r2SCAN+rVV10 shifted to the HSE06 gap gives C₂H₆N₂O [P2₁/c] a refractive index at 589 nm at 9° to the c axis of 1.52, a refractive index n along [010] at λ = 589 nm of 1.67 and a refractive index at 589 nm for light polarized almost perpendicular to the bc plane of 1.68.
r2SCAN predicts that MgNi₉Ge₂ [P4/mmm] has an interband ε_2 at 3 eV of 9.5 and an interband ε_2 at 5 eV of 8.8.
r2SCAN predicts that Sc₅MgAl₆ [Immm] has a reflectivity for light of wavelength 450 nm of 58 %, a reflectivity for light of wavelength 550 nm of 58 %, a reflectivity for light of wavelength 633 nm of 59 % and a reflectivity for light of wavelength 650 nm of 60 %.
r2SCAN predicts that Ca₃PdPt₂ [Cmmm] has an interband ε_2 at 3 eV of 4.9 and an interband ε_2 at 5 eV of 3.8.